[G0W0@ωB97X-D3(BJ)//ωB97X-D3(BJ)] gaseous MnCp(CO)2(NCMe), name: (acetonitrile)dicarbonyl(cyclopentadienyl)manganese (remark: not checked against measurements): electron binding energy of occupied level 25, numbered downward from the highest with degenerate levels taken together = 33.1 eV
[G0W0@ωB97X-D3(BJ)//ωB97X-D3(BJ)] gaseous RuH(iPr-amd)(CO)2, name: dicarbonyl(N,N'-diisopropylacetamidinato)hydridoruthenium (remark: not checked against measurements): electron binding energy of occupied level 25, numbered downward from the highest with degenerate levels taken together = 20.2 eV, electron binding energy of occupied level 26, numbered downward from the highest with degenerate levels taken together = 22.3 eV, electron binding energy of occupied level 27, numbered downward from the highest with degenerate levels taken together = 23.5 eV, electron binding energy of occupied level 28, numbered downward from the highest with degenerate levels taken together = 25.0 eV, electron binding energy of occupied level 29, numbered downward from the highest with degenerate levels taken together = 26.7 eV, electron binding energy of occupied level 30, numbered downward from the highest with degenerate levels taken together = 28.9 eV